Calculations on the reaction Zr* + 4 F* + Hacac(g) → Zr vacancy + ZrF3(acac)(g) + HF(g) at a top Zr atom (originally bonded to 6 F) on β-ZrF4(100) (1.54 nm² cell) with rev-vdW-DF2//r²SCAN+rVV10 (remark: r2SCAN+rVV10 missed its lab check on which materials etch) yield a total reaction energy per atom removed of 2.44 eV.
Calculations on the reaction Hf* + 4 F* + HCOOH(g) → Hf vacancy + HfF3(HCOO)(g) + HF(g) at a top Hf atom (originally bonded to 5 F and 1 O) on amorphous HfO2 with 6.7 F/nm² (1.19 nm² surface cell) with r²SCAN+rVV10 (remark: this method missed its lab check on which materials etch; one patch of a glass that a learned potential made; the surface is metastable, as it has a lower form) yield a total reaction energy per atom removed of 4.49 eV.
Calculations on the reaction Al* + 3 F* + PMe3(g) → Al vacancy + AlF3(PMe3)(g) at a top Al atom (originally bonded to 2 O and 2 F) on amorphous Al2O3 with 7.2 F per nm² (1.11 nm² cell) with r²SCAN+rVV10 (remark: not checked against measurements; one patch of a glass that a learned potential made; the surface is metastable, as it has a lower form) yield a total reaction energy per atom removed of 1.64 eV.
Calculations on the etch reaction HfF4(s) + 2 NH3(g) → HfF4(NH3)2(g) of bulk solid HfF4 (space group C2/c) with rev-vdW-DF2//r²SCAN+rVV10 (remark: only r2SCAN+rVV10 has a lab check's verdict) yield a total reaction energy per atom removed of 0.20 eV.
With HSE06-D3(BJ)//r²SCAN+rVV10, we obtain for the reaction Hf* + 4 F* + 2 CH3SH(g) → Hf vacancy + HfF2(SCH3)2(g) + 2 HF(g) at a top Hf atom (originally bonded to 6 F) on HfF4 (100) (1.52 nm² surface cell) (remark: r2SCAN+rVV10 missed its lab check on which materials etch) a total reaction energy per atom removed of 4.91 eV.
With ωB97M-V//r²SCAN+rVV10, we obtain for the reaction Zn* + 2 HCl(g) + 2 PEt3(g) → Zn vacancy holding 2 H + ZnCl2(PEt3)2(g) at a top Zn atom (originally bonded to 3 O) on bare wurtzite ZnO(10-10) (1.34 nm² cell) (remark: not checked against measurements) a total reaction energy per atom removed of -3.51 eV.
With RPBE//r²SCAN+rVV10, we obtain for the reaction Al* + 3 F* + HNMe2(g) → Al vacancy + AlF2(NMe2)(g) + HF(g) at a top Al atom (originally bonded to 5 F) on α-AlF3(01-12) at its fivefold-coordinated site (1.92 nm² surface cell) (remark: r2SCAN+rVV10 missed its lab check on which materials etch) a total reaction energy per atom removed of 4.16 eV.
With RPBE//r²SCAN+rVV10, we obtain for the reaction Sc* + 3 F* + 3 Sn(acac)2(g) → Sc vacancy + Sc(acac)3(g) + 3 SnF(acac)(g) at a top Sc atom (originally bonded to 5 F) on fivefold-coordinated site on ScF3(100) (1.62 nm² surface cell) (remark: r2SCAN+rVV10 missed its lab check on which materials etch; the vacancy's form may be peculiar to r2SCAN+rVV10) a total reaction energy per atom removed of 2.55 eV.